DFT results

VNb2GeSi5 in I4mm by PBEsol -> calculated VBM–CBM gap 0.0 eV
YNbSe6, two-dimensional structure by PBE (remark: doubtful) -> workfunction 5.7 eV